## GaNb₂Ti₃ [P3̄m1]
DFT (r2SCAN) results
quadrupole coupling size (Ga): 7.70 MHz
highest NQR line (Ga): 3.85 MHz

## Y4BiS2 [Cmcm]
r²SCAN+rVV10 results
quadrupole coupling size (S): 2.64 MHz
highest NQR line (S): 1.50 MHz

## RuBaCl₆ [C2/c]
r²SCAN+rVV10 results
quadrupole coupling size (Ru): 187 MHz
highest NQR line (Ru): 56.1 MHz

## CuCaAs [P6₃/mmc]
DFT (r2SCAN) results
quadrupole coupling size (Cu): 52.3 MHz
highest NQR line (Cu): 26.2 MHz
field gradient Vzz (As): -3.06 ×10²¹ V/m²
field gradient's asymmetry (As): 0.00
quadrupole coupling size (As): 23.0 MHz
highest NQR line (As): 11.5 MHz

## Ba2SrTeO6 [R-3]
DFT (r2SCAN) results
quadrupole coupling size (O): 5.85 MHz
highest NQR line (O): 1.75 MHz

## TiMnCaSrO₆ [Pma2]
r²SCAN+U results
quadrupole coupling size (Ca): 1.64 MHz
highest NQR line (Ca): 0.347 MHz
field gradient Vzz (Mn): -4.45 ×10²¹ V/m²
field gradient's asymmetry (Mn): 0.04
quadrupole coupling size (Mn): 35.5 MHz
highest NQR line (Mn): 10.6 MHz

## C18H24N2O10S2 [P-1]
r²SCAN+rVV10 results
quadrupole coupling size (S): 1.13 MHz
highest NQR line (S): 0.600 MHz

## InCeBaBr₆ [P3̄1c]
r²SCAN+U results
quadrupole coupling size (In): 22.8 MHz
highest NQR line (In): 3.80 MHz
field gradient Vzz (Br): -7.89 ×10²¹ V/m²
field gradient's asymmetry (Br): 0.80
quadrupole coupling size (Br): 58.9 MHz
highest NQR line (Br): 32.4 MHz

## SrHAt [P4/nmm]
r²SCAN+rVV10 results
quadrupole coupling size (H): 0.0046 MHz
highest NQR line (H): 0.0034 MHz
field gradient Vzz (At): 0.092 ×10²¹ V/m²
field gradient's asymmetry (At): 0.00

## C₁₇H₁₇NO [P2₁]
r²SCAN+rVV10 results
quadrupole coupling size (N): 3.52 MHz
highest NQR line (N): 3.01 MHz

## Ba2Fe2As2N [C2/m]
DFT (r2SCAN) results
quadrupole coupling size (N): 0.721 MHz
highest NQR line (N): 0.553 MHz

## CuPd₆Cr₂ [Fmmm]
DFT (r2SCAN) results
quadrupole coupling size (Cu): 7.67 MHz
highest NQR line (Cu): 4.14 MHz

## NaRbSiF₆ [P312]
DFT (r2SCAN) results
quadrupole coupling size (Na): 2.92 MHz
highest NQR line (Na): 1.46 MHz
field gradient Vzz (Si): 0.071 ×10²¹ V/m²
field gradient's asymmetry (Si): 0.00
field gradient Vzz (F): 11.7 ×10²¹ V/m²
field gradient's asymmetry (F): 0.08

## LaBaKBr₆ [P3̄1c]
r²SCAN+rVV10 results
quadrupole coupling size (Ba): 23.4 MHz
highest NQR line (Ba): 11.7 MHz
field gradient Vzz (La): 1.16 ×10²¹ V/m²
field gradient's asymmetry (La): 0.00
quadrupole coupling size (La): 5.76 MHz
highest NQR line (La): 1.23 MHz

## AlCuZr₄ [I422]
DFT (r2SCAN) results
quadrupole coupling size (Cu): 16.0 MHz
highest NQR line (Cu): 7.99 MHz
field gradient Vzz (Al): 1.30 ×10²¹ V/m²
field gradient's asymmetry (Al): 0.00
quadrupole coupling size (Al): 4.62 MHz
highest NQR line (Al): 1.39 MHz

## InCrO4Cl [C2/m]
DFT (r2SCAN) results
quadrupole coupling size (Cr): 2.03 MHz
highest NQR line (Cr): 1.12 MHz
field gradient Vzz (Cl): -12.5 ×10²¹ V/m²
field gradient's asymmetry (Cl): 0.61
quadrupole coupling size (Cl): 24.8 MHz
highest NQR line (Cl): 13.1 MHz

## HfTiAs2 [P-3m1]
DFT (r2SCAN) results
quadrupole coupling size (Ti): 10.5 MHz
highest NQR line (Ti): 2.26 MHz

## Sc2TiGaC [P4/mmm]
DFT (r2SCAN) results
quadrupole coupling size (Ti): 94.7 MHz
highest NQR line (Ti): 20.3 MHz
field gradient Vzz (Ga): -2.43 ×10²¹ V/m²
field gradient's asymmetry (Ga): 0.00
quadrupole coupling size (Ga): 10.0 MHz
highest NQR line (Ga): 5.02 MHz

## InTa₂Ti₄ [C2/m]
DFT (r2SCAN) results
quadrupole coupling size (In): 210 MHz
highest NQR line (In): 34.9 MHz

## LaMgAg [P-6m2]
DFT (r2SCAN) results
quadrupole coupling size (Mg): 7.54 MHz
highest NQR line (Mg): 2.26 MHz
field gradient Vzz (Ag): 10.8 ×10²¹ V/m²
field gradient's asymmetry (Ag): 0.00

## Cs2Ni(SO4)2·6H2O [P21/c]
r²SCAN+U results
quadrupole coupling size (Ni): 9.06 MHz
highest NQR line (Ni): 4.86 MHz
field gradient Vzz (S): -0.61 ×10²¹ V/m²
field gradient's asymmetry (S): 0.92
quadrupole coupling size (S): 1.03 MHz
highest NQR line (S): 0.581 MHz

## Pr2Co2Al [Immm]
DFT (r2SCAN) results
quadrupole coupling size (Al): 7.14 MHz
highest NQR line (Al): 2.01 MHz

## Sr2CoFeO6 [I4/mmm]
r²SCAN+U results
quadrupole coupling size (Co): 100 MHz
highest NQR line (Co): 21.5 MHz
field gradient Vzz (Fe): 4.12 ×10²¹ V/m²
field gradient's asymmetry (Fe): 0.00

## FeYLa₂Ca [P4/mmm]
DFT (r2SCAN) results
quadrupole coupling size (La): 37.2 MHz
highest NQR line (La): 7.12 MHz
field gradient Vzz (Y): -11.9 ×10²¹ V/m²
field gradient's asymmetry (Y): 0.00
field gradient Vzz (Fe): -2.55 ×10²¹ V/m²
field gradient's asymmetry (Fe): 0.00

## AlGaCoO₄ [P4₁22]
r²SCAN+U results
quadrupole coupling size (Ga): 12.1 MHz
highest NQR line (Ga): 6.04 MHz
field gradient Vzz (Al): -0.71 ×10²¹ V/m²
field gradient's asymmetry (Al): 0.09
quadrupole coupling size (Al): 2.53 MHz
highest NQR line (Al): 0.759 MHz

## YAt₂Br [C2/m]
r²SCAN+rVV10 results
quadrupole coupling size (Br): 74.4 MHz
highest NQR line (Br): 37.5 MHz

## Al₂ZnSc [Ama2]
DFT (r2SCAN) results
quadrupole coupling size (Zn): 5.98 MHz
highest NQR line (Zn): 1.68 MHz

## Ga₂Pd₂Mg₃ [R3̄m]
DFT (r2SCAN) results
quadrupole coupling size (Ga): 39.6 MHz
highest NQR line (Ga): 19.8 MHz

## MgInGa2 [Cmcm]
DFT (r2SCAN) results
quadrupole coupling size (In): 60.2 MHz
highest NQR line (In): 9.95 MHz
field gradient Vzz (Ga): 3.86 ×10²¹ V/m²
field gradient's asymmetry (Ga): 0.10
quadrupole coupling size (Ga): 16.0 MHz
highest NQR line (Ga): 8.00 MHz

## TaGdNaKO₅ [P4/nmm]
DFT (r2SCAN) results
quadrupole coupling size (Na): 1.86 MHz
highest NQR line (Na): 0.932 MHz
field gradient Vzz (Gd): 3.56 ×10²¹ V/m²
field gradient's asymmetry (Gd): 0.00
quadrupole coupling size (Gd): 109 MHz
highest NQR line (Gd): 54.6 MHz

## Zn₁₁CrHf [C2/m]
DFT (r2SCAN) results
quadrupole coupling size (Cr): 4.02 MHz
highest NQR line (Cr): 2.15 MHz

## BiLuO₃ [Pnma]
DFT (r2SCAN) results
quadrupole coupling size (Bi): 177 MHz
highest NQR line (Bi): 29.4 MHz